Simulation summary

According to DFT-r2SCAN, MgAl2Se4 [I-42m, #121] has a hole eff. mass (directional harmonic avg.) of 1.051 m0. According to r²SCAN+D3(BJ)-ATM, ZnCdHfO4 [Amm2] (remark: doubtful) has a hole eff. mass (directional harmonic avg.) of 1.714 m0. At the DFT-PBEsol level, CdTlAs3O6 [R3, #146] (remark: doubtful) shows a hole eff. mass (directional harmonic avg.) of 1.165 m0. At the PBEsol+D3 level, MgAu2O4 [I4_1/a, #88] shows a hole eff. mass (directional harmonic avg.) of 0.988 m0.